[DD-PBE0 on HSE06 geometries] h-BN in P6₃/mmc, No. 194, complex formed by a B-on-N antisite defect and Al substituting for B, at the measured lattice, charge -1, spin 1/2, about Cs symmetry, nucleus: B with 3 B at 1.62 to 1.82 Å and 1 Al at 1.91 Å, part of the defect and with the most spin: isotropic component of the boron-11 hyperfine interaction = 161 MHz, b(¹¹B) (A∥ = a + 2b) = 32.2 MHz, boron-11 quadrupole coupling constant (QCC) = 2.72 MHz, spin density integrated over the atom's Voronoi cell = 0.515 electrons
[DD-PBE0 on HSE06 geometries] 4H-SiC in P63mc, B on Si's site next to Cl on C's site, 4H polytype, charge +1, spin 1/2, on the hexagonal site of C and the quasi-cubic site of Si, about C1 symmetry, nucleus: B with 3 C at 1.64 to 1.65 Å, part of the defect, 3.96 Å from the atom with the most spin: isotropic component of the boron-11 hyperfine interaction = 3.08 MHz, b(¹¹B) (A∥ = a + 2b) = 1.77 MHz, boron-11 quadrupole coupling constant (QCC) = 4.09 MHz, spin density integrated over the atom's Voronoi cell = 0.026 electrons
[HSE06] GaN, complex formed by Mn substituting for Ga and B substituting for Ga, charge -1, spin 5/2, about C1 symmetry, nucleus: B with 4 N at 1.58 to 1.70 Å, part of the defect, 3.13 Å from the atom with the most spin (remark: in a test radical the isotropic part was over 25% off the all-electron value): isotropic component of the boron-11 hyperfine interaction = 1.87 MHz, b(¹¹B) (A∥ = a + 2b) = 0.81 MHz
[HSE06] AlN, complex formed by Ca substituting for Al and B substituting for Al, charge 0, spin 1/2, about Cs symmetry, nucleus: B with 3 N at 1.44 to 1.54 Å, part of the defect, 2.84 Å from the atom with the most spin (remark: in a test radical the isotropic part was over 25% off the all-electron value): isotropic component of the boron-11 hyperfine interaction = 0.41 MHz, b(¹¹B) (A∥ = a + 2b) = 0.58 MHz